Computed values

At the DFT-PBEsol level, ilmenite-type LN(0001) surface (space group R$\bar{3}$) (d$_{slab}$ = 4.7 Å) shows a surface energy σ of 0.3 J m⁻².

According to DFT-PBEsol, costibite cobalt sulfoantimonide(100) surface (d$_{slab}$ = 3.6 Å) has an EA of 4.6 eV.

According to DFT-PBEsol, tellurium replacing arsenic in tetragonal gallium(III) arsenide (space group I$\bar{4}$m2) (-3% biaxial strain in the (001) plane, 1/16 doping) (remark: doubtful) has a substitution energy E$_{sub}$ of 1.1 eV.

According to DFT-PBE, a neutral silicon vacancy (site 1 of 6) in monoclinic GeSi$_{11}$ (space group C2) (supercell size: 36 atoms) (remark: doubtful: the moment doesn't fit the electron count, so bands are partly filled on this k-mesh) has a cell spin magnetic moment of 1.334 μB and a largest local spin magnetic moment μ$_{spin}$ of 0.095 μB.

At the DFT-r2SCAN level, hexagonal RuNiSi(10$\bar{1}$0) surface (space group P$\bar{6}$2m) (d$_{slab}$ = 17.3 Å) shows a ⟨d$_{NN}$⟩ of 2.398 Å, a height difference between the highest and lowest nuclei in the film of 15.65 Å and a min. internuclear distance of 2.339 Å.

According to DFT-PBEsol, tungsten replacing chromium in rhombohedral Li$_{2}$Cr$_{3}$TeO$_{8}$ (space group R$\bar{3}$m) (1 in every 6 substituted) has an a-axis length of 5.883 Å, a cell parameter along the c axis of 15.66 Å, an average bond length at the dopant site (6 nearest neighbors) of 1.990 Å and a relative change in volume per atom of 3.429 %.

According to HSE06@PBE, a thin film exposing the (100) face of yttrium(III) oxide (film thickness ~11 Å) has an EA of 1.4 eV.

According to PET-MAD-S 1.6 (machine-learned potential), orthorhombic ordered Zr$_{0.5}$Ti$_{0.5}$Si (space group Pmn2$_{1}$) has a VRH shear modulus G of 90.72 GPa and a Young's modulus (Voigt–Reuss–Hill average) of 221.4 GPa.